First-principles data

Mo (Im-3m), ordered alloy with Mn on 1 of 16 Mo sites, neutral Mo15Mn cell of symmetry Pm-3m, in tension along [100], other stresses relaxed by r2SCAN → total magnetic moment of the 16-atom cell at a tensile strain of 12.5% 2.97 μ_B, total magnetic moment of the 16-atom cell at a tensile strain of 13.4% 2.95 μ_B, total magnetic moment of the 16-atom cell at a tensile strain of 15% 2.95 μ_B, total magnetic moment of the 16-atom cell at a tensile strain of 17.5% 3.11 μ_B